Simulation summary

When BaAg2GeSSe3 (P1) is calculated with HSE, the lowest zone-centre optic mode frequency (negative when imaginary) is 28.93 cm⁻¹.
We ran HSE on Ta2Rh2In (I4/mmm) and found that its mean atomic volume is 17 Å³/atom.
We ran SevenNet-0 (machine-learned potential) on ZrTiSb2O (C2/m) (remark: doubtful: it relaxed to a cell whose proportions differ from the given one's by over 8%) and found that its formation energy is -1.2 eV/atom.
We ran mBEEF on AuCu2VSe4 (P-42m) and found that its mean atomic volume is 23 Å³/atom.